{"formula": "gas-phase reaction InH2(NMe2) → InH3 + MeN=CH2", "xc": "ωB97M(2)//PBE0-D3(BJ)", "remark": "not checked against measurements", "enthalpy of activation at 298 K (one step) [kJ/mol]": 145.4}
{"formula": "gas-phase reaction HfCpCl3 + SiCl(OSiH3)3 → HfCl4 + Si(OSiH3)3(cyclo[CHCHCHCHCH])", "case": "second reactant: a molecular model of a chloride; surface modeled: silica", "xc": "ωB97M-V//ωB97X-D3(BJ)", "remark": "not checked against measurements", "ΔH‡(298 K) relative to separated reactants on the singlet surface [kJ/mol]": 190.6}
{"formula": "gas-phase reaction Ga(NEt2)3 + H2O → Ga(NEt2)2(OH) + HNEt2", "xc": "ωB97M(2)//PBE0-D3(BJ)", "remark": "not checked against measurements; the reactants first form a complex; the barrier from the reactants' complex may be much higher", "H_TS − ΣH(separated reactants) at 298 K, one step [kJ/mol]": -24.7}
{"formula": "gas-phase reaction SiH3(vinyl) → SiH4 + C2H2", "xc": "CCSD(T)//PBE0-D3(BJ)", "remark": "not checked against measurements", "enthalpy of activation at 298 K (one step) [kJ/mol]": 394.6}
{"formula": "gas-phase reaction TiCp2(OiPr)2 → TiCp2(OH)(OiPr) + propene", "xc": "PBE0-D3(BJ)", "remark": "not checked against measurements", "enthalpy of activation at 298 K (one step) [kJ/mol]": 249.6, "one-step activation entropy at 298 K and 1 bar [J/(mol K)]": 5}
{"formula": "TiI₄ + SiH₂Cl₂ → Ti(SiHCl₂)I₃ + HI (silylation, gas phase)", "xc": "ωB97M-V//ωB97X-D3(BJ)", "remark": "not checked against measurements", "ΔH‡(298 K) relative to separated reactants on the singlet surface [kJ/mol]": 183.4}
{"formula": "the gas-phase reaction Sn(OEt)2 → SnH(OEt) + MeCHO", "xc": "CCSD(T)//PBE0-D3(BJ)", "remark": "not checked against measurements; the saddle lies below the separated products", "enthalpy of activation at 298 K (one step) [kJ/mol]": 129.0}
{"formula": "gas-phase reaction SiMe3(NC4H8) + H2O → SiMe2(NC4H8)(OH) + CH4", "case": "NC4H8: pyrrolidino", "xc": "CCSD(T)//PBE0-D3(BJ)", "remark": "not checked against measurements; the barrier from the reactants' complex may be much higher", "H_TS − ΣH(separated reactants) at 298 K, one step [kJ/mol]": 188.0}
{"formula": "gas-phase reaction Si2Cl6 → SiCl4 + SiCl2", "xc": "ωB97M-V//PBE0-D3(BJ)", "remark": "this method missed its lab check on main-group barriers", "activation enthalpy at 298 K (one step) [kJ/mol]": 185.7}
{"formula": "gas-phase reaction CH3CH(CH3)NCHCH3 → CH3CHCH2 + CH3CHNH", "xc": "RPBE//PBE0-D3(BJ)", "remark": "the same calculation in ωB97M-V missed its lab check on main-group barriers", "activation enthalpy at 298 K (one step) [kJ/mol]": 237.3}
{"formula": "gas-phase reaction SiH3Me + H2O → SiH3(OH) + CH4", "xc": "ωB97M-V//PBE0-D3(BJ)", "remark": "not checked against measurements; the barrier from the reactants' complex may be much higher", "H_TS − ΣH(separated reactants) at 298 K, one step [kJ/mol]": 187.5, "one-step free-energy barrier at T = 298 K and p = 1 bar, measured from the isolated reactants [kJ/mol]": 228, "one-step free-energy barrier at T = 500 K and p = 1 bar, measured from the isolated reactants [kJ/mol]": 256, "one-step free-energy barrier at T = 700 K and p = 1 bar, measured from the isolated reactants [kJ/mol]": 284}
{"formula": "the gas-phase reaction Zn(OiPr)2 + H2S → Zn(OiPr)(SH) + iPrOH", "xc": "CCSD(T)//PBE0-D3(BJ)", "remark": "not checked against measurements; the reactants first form a complex; the barrier from the reactants' complex may be much higher", "H_TS − ΣH(separated reactants) at 298 K, one step [kJ/mol]": -16.3}
{"formula": "gas-phase reaction Al(C2H5)Cl2 → AlHCl2 + C2H4", "xc": "ωB97M(2)//PBE0-D3(BJ)", "remark": "the same calculation in ωB97M-V missed its lab check on main-group barriers", "activation enthalpy at 298 K (one step) [kJ/mol]": 159.7}
{"formula": "gas-phase reaction InMe2(StBu) → InMe2(SH) + Me2C=CH2", "xc": "r²SCAN-D4//PBE0-D3(BJ)", "remark": "not checked against measurements", "enthalpy of activation at 298 K (one step) [kJ/mol]": 205.2}
{"formula": "gas-phase reaction Sc(MeCp)3 → Sc(cyclo[C(CH2)CHCHCHCH])(MeCp) + MeCpH", "case": "MeCpH: 1-methylcyclopentadiene", "xc": "optB88-vdW//PBE0-D3(BJ)", "remark": "the same calculation in ωB97M-V missed its lab check on main-group barriers; the saddle lies below the separated products; a bond opens before this saddle, over an unknown barrier", "activation enthalpy at 298 K (one step) [kJ/mol]": 141.6}
{"formula": "gas-phase reaction AlH2(CH3) → AlH + CH4", "xc": "optB88-vdW//PBE0-D3(BJ)", "remark": "the same calculation in ωB97M-V missed its lab check on main-group barriers", "activation enthalpy at 298 K (one step) [kJ/mol]": 273.0}
{"formula": "the gas-phase oxidative addition RhCl(CO) + NH3 → RhH(NH2)Cl(CO)", "xc": "CCSD(T)//ωB97X-D3(BJ)", "remark": "the same calculation in ωB97M-V missed its lab check on activation energies; its basis overbinds saddles with such heavy atoms, so the barrier is probably too low", "ΔH‡(298 K) relative to separated reactants on the singlet surface [kJ/mol]": 4.2}
{"formula": "the gas-phase reaction HfBr4 + H2O → HfBr3(OH) + HBr", "xc": "CCSD(T)//PBE0-D3(BJ)", "remark": "not checked against measurements; the barrier from the reactants' complex may be much higher", "H_TS − ΣH(separated reactants) at 298 K, one step [kJ/mol]": 18.9}
{"formula": "exchange reaction SiH₂I₂(g) + Al(C₂H₅)₃(g) → SiHI₂CH₂CH₃(g) + AlH(C₂H₅)₂(g)", "xc": "PW6B95-D3(BJ)//ωB97X-D3(BJ)", "remark": "not checked against measurements", "ΔH‡(298 K) relative to separated reactants on the singlet surface [kJ/mol]": 37.5}
{"formula": "gas-phase reaction SiH3(NEtMe) → SiH3(NHMe) + C2H4", "xc": "ωB97M(2)//PBE0-D3(BJ)", "remark": "not checked against measurements", "enthalpy of activation at 298 K (one step) [kJ/mol]": 287.6}
{"formula": "gas-phase reaction TiH4 + H2O → TiH3(OH) + H2", "xc": "ωB97M(2)//PBE0-D3(BJ)", "remark": "not checked against measurements; the reactants first form a complex; the barrier from the reactants' complex may be much higher", "H_TS − ΣH(separated reactants) at 298 K, one step [kJ/mol]": -59.5}
{"formula": "gas-phase reaction Hf(CH3O)(MeCp)2(CH3) + SiH(NH2)3 → HfH(CH3O)(MeCp)2 + Si(CH3)(NH2)3", "case": "second reactant: a molecular model of a hydride on nitride; surface modeled: silicon nitride", "xc": "PW6B95-D3(BJ)//ωB97X-D3(BJ)", "remark": "not checked against measurements", "ΔH‡(298 K) relative to separated reactants on the singlet surface [kJ/mol]": 77.0}
{"formula": "CoCl₂ + SiH₄ → Co(SiH₃)Cl + HCl (silylation, gas phase)", "xc": "PBE0-D3(BJ)//ωB97X-D3(BJ)", "remark": "not checked against measurements; the saddle lies below the separated products", "enthalpy of activation at 298 K relative to the separated reactants on the quartet path [kJ/mol]": 105.7}
{"formula": "gas-phase addition reaction of MoOCl₄ with HI giving Mo(OH)Cl₄I", "xc": "CCSD(T)//ωB97X-D3(BJ)", "remark": "not checked against measurements; its basis overbinds saddles with such heavy atoms, so the barrier is probably too low", "ΔH‡(298 K) relative to separated reactants on the singlet surface [kJ/mol]": 108.6}
{"formula": "gas-phase reaction Sc(NEtMe)3 + H2O → Sc(NEtMe)2(OH) + HNEtMe", "xc": "ωB97M-V", "remark": "not checked against measurements; the saddle lies below the separated products; the reactants first form a complex; the barrier from the reactants' complex may be much higher", "H_TS − ΣH(separated reactants) at 298 K, one step [kJ/mol]": -89.3, "one-step free-energy barrier at T = 298 K and p = 1 bar, measured from the isolated reactants [kJ/mol]": -43, "one-step free-energy barrier at T = 500 K and p = 1 bar, measured from the isolated reactants [kJ/mol]": -11, "one-step free-energy barrier at T = 700 K and p = 1 bar, measured from the isolated reactants [kJ/mol]": 22, "ΔS‡ (298 K, 1 bar), one step, relative to separated reactants [J/(mol K)]": -155}
{"formula": "gas-phase reaction WOCl4 + HF → WOFCl3 + HCl", "xc": "r²SCAN-D4//PBE0-D3(BJ)", "remark": "not checked against measurements; the barrier from the reactants' complex may be much higher", "H_TS − ΣH(separated reactants) at 298 K, one step [kJ/mol]": 10.7}
{"formula": "SiH₂Cl₂ + SiH₄ → SiH₃SiHCl₂ + H₂ (silylation, gas phase)", "xc": "ωB97M-V//ωB97X-D3(BJ)", "remark": "not checked against measurements", "ΔH‡(298 K) relative to separated reactants on the singlet surface [kJ/mol]": 278.3}
{"formula": "the gas-phase reaction TeH(NHMe) → Te + MeNH2", "xc": "PBE0-D3(BJ)", "remark": "not checked against measurements; the products need a change of spin", "enthalpy of activation at 298 K (one step) [kJ/mol]": 139.7, "one-step activation entropy at 298 K and 1 bar [J/(mol K)]": -3}
{"formula": "gas-phase reaction Al(CH3)2Cp → Al(cyclo[CCHCHCHCH])(CH3) + CH4", "xc": "rev-vdW-DF2//PBE0-D3(BJ)", "remark": "the same calculation in ωB97M-V missed its lab check on main-group barriers", "activation enthalpy at 298 K (one step) [kJ/mol]": 251.6}
{"formula": "gas-phase reaction Ru(hfac)2 + H2O → Ru(OH)(hfac) + Hhfac", "case": "hfac: hexafluoroacetylacetonato", "xc": "ωB97M-V//PBE0-D3(BJ)", "remark": "not checked against measurements; the saddle lies below the separated products; a lower saddle may have been missed; the barrier from the reactants' complex may be much higher", "H_TS − ΣH(separated reactants) at 298 K, one step [kJ/mol]": 141.5, "one-step free-energy barrier at T = 298 K and p = 1 bar, measured from the isolated reactants [kJ/mol]": 187, "one-step free-energy barrier at T = 500 K and p = 1 bar, measured from the isolated reactants [kJ/mol]": 218, "one-step free-energy barrier at T = 700 K and p = 1 bar, measured from the isolated reactants [kJ/mol]": 248}
{"formula": "gas-phase reaction Sb(NEtMe)3 → SbH(NEtMe)2 + MeN=CHMe", "xc": "CCSD(T)//PBE0-D3(BJ)", "remark": "not checked against measurements", "enthalpy of activation at 298 K (one step) [kJ/mol]": 242.4}
{"formula": "the gas-phase silylation MoOF4 + SiH4 → MoO(SiH3)F3 + HF", "xc": "r²SCAN-D4//ωB97X-D3(BJ) (ωB97X-V for some structures)", "remark": "not checked against measurements", "ΔH‡(298 K) relative to separated reactants on the singlet surface [kJ/mol]": 171.3}